Calculated properties

Q: What does r²SCAN+DMFT at 600 K with a fixed double counting, paramagnetic give for FeNi11Al4 (space group I4/mmm) (double counting: fixed, kelvin: 600)?
A: The paramagnet's gap by DMFT is 0.0 eV.

Task: estimate the r²SCAN+DMFT at 600 K with a fixed double counting, paramagnetic result for Pt2Co2N (space group I4/mmm) (double counting: fixed, kelvin: 600).
Answer: paramagnet's gap by DMFT 0.0 eV

Task: estimate the r²SCAN+DMFT at 600 K with a fixed double counting, paramagnetic result for AlNi3Fe2 (space group Cmcm) (double counting: fixed, kelvin: 600).
Answer: paramagnet's gap by DMFT 0.0 eV

Q: What does r²SCAN+DMFT at 600 K with a fixed double counting, paramagnetic give for Ti3CsO6 (space group C2/m) (double counting: fixed, kelvin: 600)?
A: The paramagnet's gap by DMFT is 0.0 eV.

Q: What does r²SCAN+DMFT at 600 K with a fixed double counting, paramagnetic give for Co2MnTaSb2 (space group I-42d) (double counting: fixed, kelvin: 600)?
A: The paramagnet's gap by DMFT is 0.0 eV, the paramagnet's largest lasting local moment along one axis by DMFT is 3.70 μB and the largest instantaneous local moment along one axis by DMFT is 3.84 μB.